| compound | symmetry | system | method | remark | isotropic HFCC for ¹³C [MHz] | anisotropic ¹³C HFC A_aniso (A∥ = A_iso + 2A_aniso) [MHz] |
|---|---|---|---|---|---|---|
| 4H-silicon carbide | P6₃mc | boron–boron complex (B_Si–B_C), 4H polytype, charge -1, spin 1/2, on the hexagonal site of Si and the quasi-cubic site of C, about Cs symmetry, nucleus: C with 4 Si at 1.88 to 1.91 Å, 3.14 Å from the atom with the most spin, mean of 2 alike | r²SCAN on HSE06 geometries | in a test radical the isotropic part was over 25% off the all-electron value | 12.5 | 3.98 |